Computed values

Calculations on the gas-phase reaction CoF2 + H2 → CoHF + HF with transition-state theory on ωB97M-V//PBE0-D3(BJ) (remark: not checked against measurements; the saddle lies below the separated products; oxidative addition wasn't searched) yield a log10 of the effective first-order rate constant in s⁻¹ for 100 Pa of coreactant at 200 °C of -5.0, a log10 of the effective first-order rate constant in s⁻¹ for 100 Pa of coreactant at 300 °C of -3.2 and a log10 of the effective first-order rate constant in s⁻¹ for 100 Pa of coreactant at 400 °C of -2.0.

With transition-state theory on r²SCAN-D4//PBE0-D3(BJ), we obtain for the gas-phase reaction Hf(MeCp)2Me(OMe) + NH3 → Hf(MeCp)Me(NH2)(OMe) + MeCpH (remark: not checked against measurements; the barrier from the reactants' complex may be much higher) a log10 of the effective first-order rate constant in s⁻¹ for 100 Pa of coreactant at 200 °C of -10.1, a log10 of the effective first-order rate constant in s⁻¹ for 100 Pa of coreactant at 300 °C of -7.9 and a log10 of the effective first-order rate constant in s⁻¹ for 100 Pa of coreactant at 400 °C of -6.4.

Calculations on the gas-phase reaction Rh(allyl)(chd) + NH3 → Rh(NH2)(chd) + propene (chd: 1,3-cyclohexadiene) with transition-state theory on CCSD(T)//PBE0-D3(BJ) (remark: not checked against measurements; the barrier from the reactants' complex may be much higher) yield a log10 of the effective first-order rate constant in s⁻¹ for 100 Pa of coreactant at 200 °C of -6.9, a log10 of the effective first-order rate constant in s⁻¹ for 100 Pa of coreactant at 300 °C of -5.3 and a log10 of the effective first-order rate constant in s⁻¹ for 100 Pa of coreactant at 400 °C of -4.1.

With transition-state theory on ωB97M(2)//PBE0-D3(BJ), we obtain for the gas-phase reaction SiPh(OMe)3 + H2O → SiPh(OH)(OMe)2 + MeOH (remark: not checked against measurements; the barrier from the reactants' complex may be much higher) a log10 of the effective first-order rate constant in s⁻¹ for 100 Pa of coreactant at 200 °C of -9.7, a log10 of the effective first-order rate constant in s⁻¹ for 100 Pa of coreactant at 300 °C of -7.8 and a log10 of the effective first-order rate constant in s⁻¹ for 100 Pa of coreactant at 400 °C of -6.4.